Calculated properties

Compound & Case & Theory & Remark & Result \\
\hline
a-SiO2 with 4.1 surface OH sites per nm² & etch step (*O)3Si(OH) + H2O(g) + H2O(g) → (*O)2Si(OH)2 + *OH + H2O(g) (H2O breaking the Si-O back bond, with a second H2O as the proton's relay), Si center with Si-O distances of 1.60, 1.63, 1.64 and 1.64 Å before reaction, 1.64 Å bond cleaved, 1.45 nm² simulation cell & HSE06-D3(BJ)//r2SCAN+rVV10 & not checked against measurements; a better way to the gas may need less; one patch of a glass that a learned potential made; one site of one small amorphous model; the surface is metastable, as it has a lower form & desorption energy of the gas-phase product 0.40 eV \\
InGaZnO4 (amorphous, low density, 5.24 g/cm³) & Ga atom (bonded to 4 O; 3.97 Å from the defect) at an O vacancy holding two H (charge 0; as two H on metals; the missing O was bonded to 2 In and 2 Zn; nearest metals Zn at 2.1 Å, In at 2.2 Å, Zn at 2.6 Å, In at 3.2 Å and Ga at 3.4 Å) & r2SCAN & such values missed their lab check; a learned potential made the glass; includes a lasting rearrangement of the glass & quadrupole interaction constant C_Q of the ⁷¹Ga nucleus 20.1 MHz; quadrupolar asymmetry 0.87 \\